- Zn$_2$PdMg$_5$ in No. 69, point defect Ni$_{\mathrm{Pd}}$, on 1 of 4 sublattice sites: PBEsol density of states within about 0.4 eV of the Fermi level 0.334 states/eV per atom
- ordered SrCu$_2$As$_{0.5}$Sb$_{1.5}$ in No. 115: HSEsol density of states within about 0.4 eV of the Fermi level 0.251 states/eV per atom
- PdSi (palladium monosilicide) in No. 129: AM05 density of states within about 0.4 eV of the Fermi level 0.264 states/eV per atom
- Ga$_2$MoTa$_3$C$_2$ in No. 156, point defect Ge$_{\mathrm{Ga}}$ (next to 6 Ga and 6 Ta), on 1 of 8 sublattice sites: r2SCAN density of states within about 0.4 eV of the Fermi level 0.405 states/eV per atom
- BiGa$_4$In in No. 216, point defect Tl$_{\mathrm{Ga}}$, 25% Tl-doped: PBEsol density of states within about 0.4 eV of the Fermi level 0.455 states/eV per atom
- Au$_2$Nb in No. 191, point defect Sc$_{\mathrm{Nb}}$, on 1 of 9 sublattice sites: OFR2 density of states within about 0.4 eV of the Fermi level 0.350 states/eV per atom
- C40 TaSi2 in P6422: r2SCAN+SOC density of states within about 0.4 eV of the Fermi level 0.285 states/eV per atom
- IrRu$_7$Si$_8$ in No. 69, point defect V$_{\mathrm{Ru}}^{×}$ (site 3 of 3), simulation box of 32 atoms: mBEEF (remark: doubtful) density of states within about 0.4 eV of the Fermi level 0.168 states/eV per atom
- Pd$_2$LaMg$_{10}$ in No. 69, point defect Ca$_{\mathrm{La}}$, on 1 of 4 sublattice sites: PBEsol density of states within about 0.4 eV of the Fermi level 0.519 states/eV per atom
- CaMg4Ir in Pmma, Fe substituting for Ir, 1 in 4: PBEsol density of states within about 0.4 eV of the Fermi level 0.598 states/eV per atom, spin polarisation near the Fermi level -13.28 %, net spin moment of the cell 1.725 μB, largest spin moment on one atom 2.157 μB
- Pd3Cd in Pm-3m: r2SCAN density of states within about 0.4 eV of the Fermi level 0.827 states/eV per atom
- InZr$_2$Mg in No. 123, point defect Zn$_{\mathrm{Mg}}$, on 1 of 8 sublattice sites: r2SCAN density of states within about 0.4 eV of the Fermi level 0.771 states/eV per atom
- HfV3Ga2N2 in P3m1, O substituting for N (next to 3 Hf and 3 V), 1 in 8: PBEsol density of states within about 0.4 eV of the Fermi level 0.693 states/eV per atom
- vanadium aluminum carbide MAX phase in No. 194, point defect Si$_{\mathrm{C}}$, on 1 of 8 sublattice sites: OFR2 density of states within about 0.4 eV of the Fermi level 0.613 states/eV per atom
- Al$_3$Ga$_5$N$_5$P$_3$ in No. 156, point defect In$_{\mathrm{Ga}}$ (site 4 of 5), on 1 of 15 sublattice sites: r2SCAN density of states within about 0.4 eV of the Fermi level 0.055 states/eV per atom
- V3Ir5 in Amm2, Ag substituting for Ir (site 2 of 3), 1 in 20: PBEsol density of states within about 0.4 eV of the Fermi level 0.830 states/eV per atom
- Bi$_2$AuCa in No. 129: HSE06 density of states within about 0.4 eV of the Fermi level 0.462 states/eV per atom
- Ba2RuIrGa6 in Fm-3m, Pd substituting for Ru, 1 in 4: LDA density of states within about 0.4 eV of the Fermi level 0.434 states/eV per atom
- Ni$_5$Fe$_3$ in No. 65: EV93 density of states within about 0.4 eV of the Fermi level 0.764 states/eV per atom, spin polarisation near the Fermi level -59.82 %, largest spin moment on one atom 2.800 μB
- YMg$_2$Si$_2$ in No. 10, point defect As$_{\mathrm{Si}}$, on 1 of 12 sublattice sites: mBEEF density of states within about 0.4 eV of the Fermi level 0.305 states/eV per atom
- Al$_2$Nb$_2$Ti in No. 127: PBEsol density of states within about 0.4 eV of the Fermi level 0.773 states/eV per atom
- NiRh$_3$La$_2$As$_4$ in No. 115, point defect Ge$_{\mathrm{As}}$ (site 3 of 3), 25% Ge-doped: v2-sregTM density of states within about 0.4 eV of the Fermi level 0.643 states/eV per atom
- Hf$_8$CN$_7$ in No. 10: r2SCAN density of states within about 0.4 eV of the Fermi level 0.214 states/eV per atom
- ordered MgRh$_2$Sn$_{0.5}$Ge$_{0.5}$ in No. 123, point defect C$_{\mathrm{i}}^{×}$, simulation box of 32 atoms: HISS density of states within about 0.4 eV of the Fermi level 0.349 states/eV per atom
- Pd$_5$Ti$_2$ in No. 2, point defect V$_{\mathrm{Pd}}^{×}$ (next to 9 Pd and 3 Ti), simulation box of 28 atoms: r2SCAN density of states within about 0.4 eV of the Fermi level 0.690 states/eV per atom
- RhScAs in No. 62: PBEsol density of states within about 0.4 eV of the Fermi level 0.605 states/eV per atom
- ordered CuTa$_{0.5}$Nb$_{1.5}$Sb$_3$ in No. 42: WC density of states within about 0.4 eV of the Fermi level 0.578 states/eV per atom
- FeUBa$_3$Se$_6$ in No. 167: LDA (remark: not the ground state) density of states within about 0.4 eV of the Fermi level 0.992 states/eV per atom, spin polarisation near the Fermi level 34.34 %, largest spin moment on one atom 2.769 μB
- Ba3Ag3Al2CdGe6 in F222: r2SCAN density of states within about 0.4 eV of the Fermi level 0.238 states/eV per atom, energy of mixing from BaAgAlGe2 and BaAgCdGe2 in the I-4m2 structure -11.63 meV/atom
- LaMg$_9$Ca$_2$ in No. 12: r2SCAN density of states within about 0.4 eV of the Fermi level 0.615 states/eV per atom
- Mg4PdBi in C2/c: HSE06 density of states within about 0.4 eV of the Fermi level 0.289 states/eV per atom
- SrMg2Ag9 in R-3m, neutral Mg vacancy, 48-atom cell: optPBE-vdW density of states within about 0.4 eV of the Fermi level 0.337 states/eV per atom